r²SCAN predicts that SrBeSiO4 (P4122) has a volumetric mass density of 3.89 g/cm³, a ΔE vs. competing phases of 147 meV atom⁻¹ and an energy of cohesion of 6.13 eV per atom.
r²SCAN+rVV10 predicts that BaTe3(001) with a RbF(100) overlayer has a work of separation W_sep of 0.157 J/m2, a shortest nearest-neighbor distance across the interface of 3.16 Å and an interface dipole of -0.443 eV.